DFT results

With TASK, we obtain for an O vacancy with 2 N in place of 2 O beside it near the interface of orthorhombic HfO2(100) on amorphous SiO2 (0.3 Å into the orthorhombic HfO2 from interface 1) (remark: one site in one model; shallow levels aren't counted; the defect moves or rebonds away from this site; includes a wider rearrangement of the stack; a more oxidized form may be more stable) a lowest-energy charge state with the Fermi level at the valence-band maximum of orthorhombic HfO2 of 4 e and a lowest-energy charge state with the Fermi level at the conduction-band minimum of orthorhombic HfO2 of -2 e.